Computed values

Crystal & Symmetry & System & Method & Remark & Result \\
\hline
P42/nmc-phase ZrO₂ whose cation sites are 3.12% Ba and whose O sites are 1.56% vacant, the vacancies compensating the dopant & - & stress-free, one quasi-random Zr31BaO63 cell & DFT (LDA) & the same calculation in r2SCAN+rVV10 missed its lab check & total energy relative to the ferroelectric orthorhombic phase (Pca21) 12.4 meV per formula unit \\
PtAl₂ & No. 225 & Pt_Al-V_Al pair & r2SCAN + transition-state theory with r2SCAN vibrations & this method missed its lab check on diffusion in compounds; its lowest form is 2 × Al vacancy plus Pt interstitial; a lower path may exist & log10(D_defect / cm² s⁻¹) at 300 °C -16.1 \\
an isolated pair of neutral He and Ge atoms & - & lowest electronic state found, spin-unrestricted & scalar-relativistic r2SCAN & - & 2M_S at R = 2.2 Å 2; 2M_S at R = 2.4 Å 2 \\
β-Ga₂O₃(010) prehydroxylated to 5.8 terminal and 5.8 bridging OH per nm² and then modified by exchanging 2.9 OH per nm² for Br & - & reaction OH(surface) + HBr(g) → Br(surface) + H2O(g), 1.37 nm² cell & r2SCAN+rVV10 & not checked against measurements & ΔEr averaged over coverage from 0 to this value -0.69 eV; mean differential reaction energy over the coverage step from 0.7 per nm² to this coverage -0.68 eV \\
the gas-phase ligand exchange BBr3 + BH3 → BHBr2 + BH2Br & - & - & CCSD(T)//ωB97X-D3(BJ) & not checked against measurements; its basis overbinds saddles with such heavy atoms, so the barrier is probably too low & H(TS) − ΣH(isolated starting reactants) at 298 K for step 1 of 2 on the singlet path -8.9 kJ/mol \\
dissociation of adsorbed CHOH into adsorbed COH and H on Mo(110) & - & - & rev-vdW-DF2 & - & TS C···H distance (bond cleavage) 1.39 Å; imaginary frequency of the transition state (magnitude, rigid slab) 389 cm⁻¹; Bader charge on the adsorbate in the transition state (net) -0.82 e; zero-point energy correction to the forward activation energy -0.11 eV \\
TMCS adsorbed on a bare RuAl(110) surface & - & coverage 1.00 per nm², intact & rev-vdW-DF2 & at best metastable, as a reacted form is lower in r2SCAN+rVV10 & shortest bond length between an Cl atom of the adsorbate and an Ru atom of the surface 2.58 Å \\
OH-terminated amorphous Al₂O₃ (7.2 OH nm⁻²) & - & reaction O-H* + AlMe2(OiPr) → O-AlMe2* + iPrOH (AlMe2(OiPr) = isopropoxodimethylaluminium) at a full inhibitor layer of (dimethylamino)trimethylsilane (bound by SiMe3(NMe2) + H* → SiC3H9* + C2H7N; 2.7 per nm²), 1.11 nm² cell, gas at 10 Pa & transition-state theory on HSE06-D3(BJ)//r2SCAN+rVV10 & not checked against measurements; one patch of a glass that a learned potential made; the slab has a lower form; with estimated vibrations & Arrhenius activation energy for desorption of the gaseous product at 250 °C 0.79 eV; decadic logarithm of the rate constant for release of the gaseous product from the surface in s⁻¹ at 250 °C 10.5 \\
Al2O3 on Al0.25Ga0.75N(0001) & - & O atom (bonded to 4 Al at 1.86 to 2.25 Å; 3.2 Å into the amorphous Al2O3 from the interface at the N face (000-1) of Al0.25Ga0.75N) in a stack & PBEsol ΔSCF on HSE06 geometries & atoms' shifts narrowly missed their lab check; one small model of the interface; the glass has partly ordered & O 1s core-level shift with respect to the mean binding energy in the a-Al₂O₃ interior 0.34 eV; initial-state component of the oxygen 1s chemical shift from the mean peak position inside the amorphous Al₂O₃ 0.37 eV; electronic relaxation contribution to the O 1s BE shift from the average over interior oxygen atoms of the amorphous Al₂O₃ -0.03 eV \\
Ru(0001) with adsorbed cyclo-C(CH₂CH₃)CH₂CH₂CHCH & - & - & rev-vdW-DF2 & - & adsorbate net charge from Bader charge analysis -0.34 e; ΔWF on adsorption, 1.02 nm² per adsorbate -1.14 eV; highest harmonic wavenumber of the adsorbate 3024 cm⁻¹ \\
elementary step Rh(cyclo[C(CHCH₃)CHCHCHCH])(CHD)* → Rh(CHD)* + cyclo[C(CHCH₃)CHCHCHCH]* over Rh(111) & - & chd: 1,3-cyclohexadiene & optB88-vdW//rev-vdW-DF2 & this method puts whole depositions too far uphill & energy of reaction with all species adsorbed separately -0.37 eV \\
OH-terminated amorphous SiO₂ (4.1 OH nm⁻²) & - & reaction O-H* + HfCl4 → O-HfCl3* + HCl at a full inhibitor layer of methanesulfonic acid (bound by MeSO3H + OH* → CH3SO3* + H2O; 3.4 per nm²), less one molecule per cell,, 1.45 nm² cell & rev-vdW-DF2//r2SCAN+rVV10 & not checked against measurements; one patch of a glass that a learned potential made; the slab has a lower form & TS energy relative to separated reactants -0.11 eV; activation energy from the adsorbed state 0.79 eV; ΔETS, inhibited minus uninhibited surface, each at its best site 0.36 eV; reaction energy with the products still adsorbed, referenced to the separated reactants -0.28 eV; E(separated products) − E(separated reactants) -0.28 eV \\
monoclinic HfO₂ & No. 14 & cadmium substitutional on hafnium, net spin 0 μB at charge 0 and 1 μB at charge -1 & DFT (r2SCAN) & one charge is never the lowest (negative U); the host also self-traps holes; such energies were too low in their lab check & vertical hole photoionization energy of the defect in charge state 0 4.44 eV \\
the transition state of the gas-phase ligand exchange Mo(CH2CHCH2)Cp(CO)2 + SiH2Cl2 → MoCpCl(CO)2 + SiH2ClCH2CHCH2 & - & singlet path & ωB97X-D3(BJ) & - & Mo···C separation in the bond undergoing cleavage 2.17 Å; Mo–C Mayer BO (bond being broken) 1.51; Si···Cl separation in the bond undergoing cleavage 2.72 Å; Si–Cl Mayer BO (bond being broken) 0.33; r_Mo–Cl (forming bond) 3.37 Å; Mayer bond order of the forming Mo-Cl bond 0.20 \\
double N substitution at adjacent upper and lower Se sites of an isolated 2H-WSe₂ monolayer & - & - & r2SCAN+rVV10 & not checked against measurements & binding energy Eb (positive if bound) for neutral pair from neutral constituents -0.18 eV \\
amorphous In-Ga-Zn oxide (In:Ga:Zn = 5:1:6) & - & O atom (bonded to 2 In, 1 Ga and 1 Zn at 1.86 to 2.34 Å), defect-free, quenched sample 4 & HSE06 on r2SCAN geometries & such values missed their lab check; a learned potential made the glass & ¹⁷O C_Q -3.20 MHz \\
3C-SiC & - & aluminum substitutional on silicon, in its lowest form at each charge & hybrid DFT (HSE06) & not checked against measurements & CTL (0/-1) referenced to the valence band edge, cell volume changed hydrostatically by -1.5% 0.210 eV; CTL (0/-1) referenced to the valence band edge, cell volume changed hydrostatically by +1.5% 0.206 eV; defect level (0/-1) above Ev with -2% biaxial strain in the (001) plane, in the energetically preferred orientation 0.195 eV; defect level (0/-1) above Ev with +2% biaxial strain in the (001) plane, in the energetically preferred orientation 0.101 eV; thermodynamic transition level (0/-1) relative to the valence band maximum, uniaxial stress along [110] giving -1% strain, energetically preferred orientation 0.178 eV; thermodynamic transition level (0/-1) relative to the valence band maximum, uniaxial stress along [110] giving +1% strain, energetically preferred orientation 0.188 eV \\
amorphous In-Ga-Zn oxide (In:Ga:Zn = 1:2:1) & - & In atom (neighbours O at 2.10, 2.21, 2.28 and 2.46 Å; nearest metal Ga at 2.87 Å; 2.55 Å from the defect) with the most spin in its sphere at an O vacancy holding one H (charge 0; as H on metal; the missing O was bonded to 1 In and 2 Ga; nearest metals Ga at 1.9 Å, In at 2.6 Å, Ga at 2.7 Å, In at 3.0 Å and In at 3.6 Å) & HSE06 on r2SCAN geometries & a learned potential made the glass; this form is never the stable one in HSE06 & site-projected s spin magnetisation (PAW sphere) 0.266 electrons; p-projected spin density integrated over the atomic PAW sphere 0.089 electrons; d spin density integrated over the atom's PAW sphere -0.001 electrons \\
a free-standing (101) film of 12 cation layers cut from polar orthorhombic (Pca21) Hf0.5Zr0.5O2 & - & polar axis c, Hf and Zr in alternate planes, 1×2 cell, with 1 × (O²⁻ added on the positive face and O²⁻ taken off on the negative face) per 74 Å² cell & r2SCAN+rVV10 & not checked against measurements & average bond length d_avg of O coordinated to 2 metal atoms at the surface with negative polarization charge 2.03 Å; average net Bader charge of O with 2 cation neighbors at the P− surface -1.28 e; average bond length d_avg of O coordinated to 3 metal atoms at the surface with negative polarization charge 2.13 Å; average net Bader charge of O with 3 cation neighbors at the P− surface -1.31 e \\
amorphous InGaZnO4 of low density (5.24 g/cm³) & - & In atom (bonded to 6 O at 2.09 to 2.33 Å), defect-free, quenched sample 6 & LAK on r2SCAN geometries & such values missed their lab check, which had only other elements; a learned potential made the glass & ¹¹⁵In quadrupolar coupling constant C_Q -190 MHz \\
P42/nmc-phase Hf₀.₅Zr₀.₅O₂ whose cation sites are 3.12% Sr and whose O sites are 1.56% vacant, the vacancies compensating the dopant & - & clamped to the polar phase's (111) plane at 0% biaxial strain, in its own lowest orientation, one quasi-random Zr16Hf15SrO63 cell & DFT (LDA) & not checked against measurements & mean high-frequency relative permittivity 5.34 \\
3-atom tantalum nucleus on the clean AlN(10-10) surface & - & unreacted with the surface & DFT-PBEsol & the same calculation in r2SCAN+rVV10 missed its lab check; the flat form isn't level & energy of the heaped or upright form less the flat-lying form 1.83 eV \\
Ru₂Al₃ & No. 139 & tungsten substitutional on aluminum, the 4e Al site & DFT (r2SCAN) & - & Ω_rel (supercell size: 245 sites) 4.4 Å³; separation between the defect atom and its nearest Ru neighbour 2.51 Å; Bader charge of the W defect atom 0.36 e \\
CsCl-type NiAl(110)/6.9 H atoms per nm²/CsCl-type NiAl(110) junction & - & listed from the bottom up, close-packed rows parallel & DFT (r2SCAN) & an idealized interface; a lower structure may exist & mean Bader partial charge of H in the interlayer -0.52 e; shortest hydrogen-aluminum distance 1.93 Å; shortest hydrogen-nickel distance 1.53 Å \\
reaction C₅H₆N⁺(aq) ⇌ C₅H₅N(aq) + H⁺(aq) & - & ligand, in any protonation state: pyridine & ωB97M-V/SMD//B3LYP-D4 with 12 explicit outer waters & the method's mean absolute error on like measurements is 1.1 log units & acid dissociation constant (pKa) at 25 °C 5.1; standard free energy of reaction (ΔG°_r, 25 °C) 29.2 kJ/mol \\
yttrium- and germanium-doped Pca2_1 Hf₀.₅Zr₀.₅O₂ with the two dopants on 6.25% and 3.12% of the cation sites respectively and 1.56% of the O sites vacant for charge compensation & - & stress-free, one quasi-random Zr15Hf14Y2GeO63 cell & DFT (LDA) & - & mean static relative permittivity at constant strain 24.5; static dielectric constant along the long a axis at fixed strain 20.8; static relative permittivity εr along the b axis at constant strain 25.6; low-frequency dielectric constant along [001], the polar axis, at constant strain 27.0 \\
RuSi & No. 221 & in tension along [111], other stresses relaxed & DFT-PBEsol & the same calculation in r2SCAN missed its lab check; in r2SCAN an instability sets in before the peak & ideal tensile strength σ_ideal at the first Cauchy stress maximum 22.0 GPa \\
otherwise Cl-terminated Si(001)-(2×1) & - & reaction SiH2(g) → SiH2* (addition to dangling bonds; the Si atom bridges the two sites) at the two atoms of one dimer (bare Si and bare Si), 2.36 nm² cell & HSE06-D3(BJ)//r2SCAN+rVV10 & not checked against measurements; a structure isn't fully relaxed & E(product) − E(separated reactants) -3.91 eV \\
dissociation of adsorbed CH₂CHCC into adsorbed CHCHCC and H on Mo/N-terminated β-Mo₂N(001) & - & - & rev-vdW-DF2 & not checked against measurements; the program warned about an electronic state & energy of reaction with all species adsorbed separately 0.01 eV \\
electron-attachment-induced fragmentation of vapor-phase GeHF₃ into GeHF₂⁻ and neutral F & - & - & ωB97M-V//ωB97X-D3(BJ) & not checked against measurements & reaction threshold energy from thermochemistry at 0 K 2.74 eV \\
H₃PO₄-aided B-O hydrolysis step in the aqueous etching of borosilicate glass (cluster model B(OH)F-OSi(OH)₃) & - & 3 further explicit waters, etchant at 1 mol/L, associative path & LC-ωPBE-D3(BJ)/SMD//B3LYP-D4 & this method missed its lab check; in ωB97M-V/SMD it lies below a neighboring minimum, so is no barrier from that side & ΔG(separated reactants → TS2) at 25 °C (H transfer) 3.3 kJ/mol \\
GaN (wurtzite), La content 33.3% of cation sites & - & (0001) film at 0% biaxial strain, one quasi-random Ga32La16N48 cell & r2SCAN+rVV10 & - & ECN(Ga) 3.9; d_mean(Ga), bond length 1.981 Å; ECN(La) 4.0; d_mean(La), bond length 2.376 Å; ECN(N) 3.2; d_mean(N), bond length 2.018 Å \\